DFT results

CoLa$_2$CaO$_6$ (space group R$\bar{3}$, no. 148) (start: r²SCAN) was studied in spin-polarised G₀W₀@r2SCAN (with r2SCAN+U's spin-orbit coupling added), where its QP gap E$_g$ (G0W0/r2SCAN, with spin-orbit interaction) equals 1.53 eV, its CBM spin splitting (G0W0+SOC, r²SCAN starting point) equals 1.13 eV and its position of the lowest empty d state relative to the CBM from r²SCAN-based G₀W₀ with spin-orbit coupling equals 0.00 eV.
Within spin-polarised G₀W₀@r2SCAN (with r2SCAN+U's spin-orbit coupling added), TiNi$_4$GeO$_8$ (space group F$\bar{4}$3m, no. 216) (start: r²SCAN) is found to have a QP gap E$_g$ (G0W0/r2SCAN, with spin-orbit interaction) of 3.76 eV, a CBM spin splitting (G0W0+SOC, r²SCAN starting point) of 0.00 eV and a position of the lowest empty d state relative to the CBM from r²SCAN-based G₀W₀ with spin-orbit coupling of 0.19 eV.
FeInB$_2$O$_6$ (space group R$\bar{3}$, no. 148) (start: r²SCAN) was studied in spin-polarised G₀W₀@r2SCAN (with r2SCAN+U's spin-orbit coupling added), where its QP gap E$_g$ (G0W0/r2SCAN, with spin-orbit interaction) equals 3.86 eV, its CBM spin splitting (G0W0+SOC, r²SCAN starting point) equals 0.00 eV and its position of the lowest empty d state relative to the CBM from r²SCAN-based G₀W₀ with spin-orbit coupling equals 0.00 eV.
Within spin-polarised G₀W₀@r2SCAN (with r2SCAN+U's spin-orbit coupling added), double perovskite barium nickel tungstate (start: r²SCAN) is found to have a QP gap E$_g$ (G0W0/r2SCAN, with spin-orbit interaction) of 3.96 eV, a CBM spin splitting (G0W0+SOC, r²SCAN starting point) of 0.00 eV and a position of the lowest empty d state relative to the CBM from r²SCAN-based G₀W₀ with spin-orbit coupling of 0.00 eV.